DFT results

Formula & Symmetry & Case & Method & Remark & H–As bond length at the defect (64-site supercell, single k-point) [Å] & Be–H bond length at the defect (64-site supercell, single k-point) [Å] & net μ_spin [Bohr magnetons] \\
\hline
CuAu-I ordered In0.5Ga0.5As & P-4m2, #115 & Be-H pair (Be_Ga–H_i), ordered model with (001) planes alternately In and Ga (mostly random in practice), defect charge 0, symmetry Cs & r²SCAN & the cell may be too small & 1.529 & 1.912 & 0 \\